* near-interface Si dangling bond with three O neighbours in SiO2/Si(001) (model 3), 3.6 Å into the amorphous SiO2 from interface 2, total charge 0, reaction: Si-H + H′2 → Si-H′ + HH′: r2SCAN + harmonic transition-state theory (remark: one path at one site in one model; only H's modes are counted; no tunnelling; the same calculation in HSE06 missed its lab check) kinetic isotope effect on the forward rate, hydrogen over deuterium (at 125 °C) 2.0, kinetic isotope effect on the forward rate, hydrogen over deuterium (at 400 °C) 2.0, kinetic isotope effect on the reverse rate, hydrogen over deuterium (at 125 °C) 1.7, kinetic isotope effect on the reverse rate, hydrogen over deuterium (at 400 °C) 1.9